Simulation summary

We ran r2SCAN+rVV10 on C$_8$H$_{20}$ClLiO$_8$ (C2/c) and found that its mean Bader basin volume (Li) is 3.1 Å³, its mean Bader basin volume (H) is 6.4 Å³, its mean Bader basin volume (C) is 8.1 Å³, its mean Bader basin volume (O) is 14.6 Å³ and its mean Bader basin volume (Cl) is 5.5 Å³.
We ran r2SCAN on BeZnSn2As4 (I-42m) and found that its mean Bader basin volume (Be) is 2.8 Å³, its mean Bader basin volume (Zn) is 16.1 Å³, its mean Bader basin volume (Sn) is 24.3 Å³ and its mean Bader basin volume (As) is 30.6 Å³.
When MgTi4Ni5 (P4/mmm) is calculated with r2SCAN, the mean Bader basin volume (Mg) is 6.0 Å³, the mean Bader basin volume (Ti) is 9.9 Å³ and the mean Bader basin volume (Ni) is 18.0 Å³.
When Cs3BaPb2Cl9 (P-3m1) is calculated with r2SCAN+rVV10, the mean Bader basin volume (Cs) is 42.7 Å³, the mean Bader basin volume (Ba) is 27.0 Å³, the mean Bader basin volume (Pb) is 22.9 Å³ and the mean Bader basin volume (Cl) is 37.2 Å³.